Computed values

When cubic Cu4ScSn (F-43m, #216) (r2SCAN lattice parameters and atomic positions) is calculated with DFT (PBEsol) (remark: the lattice has imaginary phonons at 295 K in one or more functionals), the ballistic conductance per area (across the (001) plane) is 0.618 ×10¹⁵ S/m², the ballistic conductance per area (across the (110) plane) is 0.630 ×10¹⁵ S/m² and the ballistic conductance per area (across the (111) plane) is 0.638 ×10¹⁵ S/m². We ran LAK on LuB2C2 (P4/mbm) (r2SCAN structure) and found that its ballistic conductance per area (across the (001) plane) is 0.536 ×10¹⁵ S/m², its ballistic conductance per area (across the (100) plane) is 0.492 ×10¹⁵ S/m², its ballistic conductance per area (across the (110) plane) is 0.494 ×10¹⁵ S/m², its ballistic conductance per area (across the (101) plane) is 0.495 ×10¹⁵ S/m² and its ballistic conductance per area (across the (111) plane) is 0.495 ×10¹⁵ S/m². When bcc Tl (r2SCAN lattice parameters and atomic positions) is calculated with r²SCAN + SOC (remark: the lattice has imaginary phonons at 295 K in one or more functionals), the ballistic conductance per area (across the (001) plane) is 0.680 ×10¹⁵ S/m², the ballistic conductance per area (across the (110) plane) is 0.728 ×10¹⁵ S/m² and the ballistic conductance per area (across the (111) plane) is 0.686 ×10¹⁵ S/m². When orthorhombic Ge4La3Pd4 (Immm, #71) (crystal structure from r²SCAN, cell edges a, b, c in order of increasing length) is calculated with r2SCAN meta-GGA, the ballistic conductance per area (across the (001) plane) is 0.257 ×10¹⁵ S/m², the ballistic conductance per area (across the (100) plane) is 0.516 ×10¹⁵ S/m², the ballistic conductance per area (across the (010) plane) is 0.424 ×10¹⁵ S/m², the ballistic conductance per area (across the (110) plane) is 0.474 ×10¹⁵ S/m², the ballistic conductance per area (across the (101) plane) is 0.515 ×10¹⁵ S/m² and the ballistic conductance per area (across the (011) plane) is 0.422 ×10¹⁵ S/m². We ran LAK on tetragonal BiIn (P4/nmm, #129) (r2SCAN lattice parameters and atomic positions) (remark: without dispersion, so weakly bound layers or chains may lie too far apart) and found that its ballistic conductance per area (across the (001) plane) is 0.152 ×10¹⁵ S/m², its ballistic conductance per area (across the (100) plane) is 0.194 ×10¹⁵ S/m², its ballistic conductance per area (across the (110) plane) is 0.207 ×10¹⁵ S/m², its ballistic conductance per area (across the (101) plane) is 0.186 ×10¹⁵ S/m² and its ballistic conductance per area (across the (111) plane) is 0.204 ×10¹⁵ S/m². When SrPdIn4 (Cmcm) (r2SCAN structure, axes a < c < b) is calculated with r²SCAN + SOC, the ballistic conductance per area (across the (111) plane) is 0.480 ×10¹⁵ S/m². When orthorhombic C8Rb (Fddd, #70) (crystal structure from r²SCAN, cell edges a, b, c in order of increasing length) is calculated with HSE06 hybrid DFT, the ballistic conductance per area (across the (111) plane) is 0.391 ×10¹⁵ S/m². We ran r²SCAN + SOC on orthorhombic Ge3Ir2Lu3 (Cmcm, #63) (crystal structure from r²SCAN, cell edges a, b, c in order of increasing length) and found that its ballistic conductance per area (across the (001) plane) is 0.215 ×10¹⁵ S/m², its ballistic conductance per area (across the (100) plane) is 0.358 ×10¹⁵ S/m², its ballistic conductance per area (across the (010) plane) is 0.236 ×10¹⁵ S/m², its ballistic conductance per area (across the (110) plane) is 0.349 ×10¹⁵ S/m², its ballistic conductance per area (across the (101) plane) is 0.354 ×10¹⁵ S/m² and its ballistic conductance per area (across the (011) plane) is 0.227 ×10¹⁵ S/m². We ran HSE06 hybrid DFT on rhombohedral Mo6Se8Tl (R-3, #148) (r2SCAN lattice parameters and atomic positions) and found that its ballistic conductance per area (across the (0001) plane) is 0.146 ×10¹⁵ S/m², its ballistic conductance per area (across the (10-10) plane) is 0.149 ×10¹⁵ S/m², its ballistic conductance per area (across the (11-20) plane) is 0.149 ×10¹⁵ S/m² and its ballistic conductance per area (across the (10-11) plane) is 0.143 ×10¹⁵ S/m². We ran HSE06 hybrid DFT on Y3Tl5 (Cmcm) (r2SCAN structure, axes b < a < c) and found that its ballistic conductance per area (across the (111) plane) is 0.315 ×10¹⁵ S/m². We ran r²SCAN + SOC on cubic Ca3Ir4Si4 (I-43m, #217) (r2SCAN lattice parameters and atomic positions) and found that its ballistic conductance per area (across the (001) plane) is 0.205 ×10¹⁵ S/m², its ballistic conductance per area (across the (110) plane) is 0.212 ×10¹⁵ S/m² and its ballistic conductance per area (across the (111) plane) is 0.214 ×10¹⁵ S/m². We ran DFT (PBEsol) on Li4La3Ge4 (Immm) (r2SCAN structure, axes a < b < c) and found that its ballistic conductance per area (across the (001) plane) is 0.179 ×10¹⁵ S/m², its ballistic conductance per area (across the (100) plane) is 0.263 ×10¹⁵ S/m², its ballistic conductance per area (across the (010) plane) is 0.144 ×10¹⁵ S/m², its ballistic conductance per area (across the (110) plane) is 0.245 ×10¹⁵ S/m², its ballistic conductance per area (across the (101) plane) is 0.260 ×10¹⁵ S/m² and its ballistic conductance per area (across the (011) plane) is 0.169 ×10¹⁵ S/m². We ran DFT (PBEsol) on LaPtSi2 (Cmcm) (r2SCAN structure, axes c < a < b) and found that its ballistic conductance per area (across the (001) plane) is 0.498 ×10¹⁵ S/m², its ballistic conductance per area (across the (100) plane) is 0.500 ×10¹⁵ S/m², its ballistic conductance per area (across the (010) plane) is 0.301 ×10¹⁵ S/m², its ballistic conductance per area (across the (110) plane) is 0.493 ×10¹⁵ S/m², its ballistic conductance per area (across the (101) plane) is 0.494 ×10¹⁵ S/m² and its ballistic conductance per area (across the (011) plane) is 0.493 ×10¹⁵ S/m². We ran HSE06 hybrid DFT on Ni6Si2B (P-62m) (r2SCAN structure) and found that its ballistic conductance per area (across the (0001) plane) is 0.849 ×10¹⁵ S/m², its ballistic conductance per area (across the (10-10) plane) is 0.534 ×10¹⁵ S/m², its ballistic conductance per area (across the (11-20) plane) is 0.548 ×10¹⁵ S/m² and its ballistic conductance per area (across the (10-11) plane) is 0.785 ×10¹⁵ S/m². We ran HSE06 hybrid DFT on cubic AlCu4 (P213, #198) (r2SCAN lattice parameters and atomic positions) and found that its ballistic conductance per area (across the (001) plane) is 0.419 ×10¹⁵ S/m², its ballistic conductance per area (across the (110) plane) is 0.417 ×10¹⁵ S/m² and its ballistic conductance per area (across the (111) plane) is 0.427 ×10¹⁵ S/m². When L11 PtCu (R-3m) is calculated with DFT (PBEsol) (remark: not checked against measurements), the ballistic conductance per area (across the (0001) plane) is 0.527 ×10¹⁵ S/m², the ballistic conductance per area (across the (10-10) plane) is 1.01 ×10¹⁵ S/m², the ballistic conductance per area (across the (11-20) plane) is 1.04 ×10¹⁵ S/m², the ballistic conductance per area (across the (10-11) plane) is 1.01 ×10¹⁵ S/m² and the ballistic conductance per area (mean over all planes) is 0.918 ×10¹⁵ S/m².